We ran optB88-vdW//rev-vdW-DF2 on the formation of SiH3SiH2* and HCl* from Si2H6* and Cl* on the silicon-terminated TiSi(210) surface (indexed with b < c < a) (remark: the same calculation in rev-vdW-DF2 missed its lab check; an adsorbate has partly split; only an estimate, as no saddle converged) and found that its E_a relative to separately adsorbed reactants is 1.32 eV.
We ran r2SCAN on r2SCAN+rVV10 geometries on one NO molecule in methylated silica glass (SiCOH) with equal numbers of methyl groups and Si atoms (simulation cell Si22C22O33H66) (remark: not checked against measurements; the glass is a bond-switching model; the search can miss sites where the gas takes an electron or reacts) and found that its solution energy at the most stable site (relative to the free gas, negative if bound, median of 5 cells) is -0.08 eV.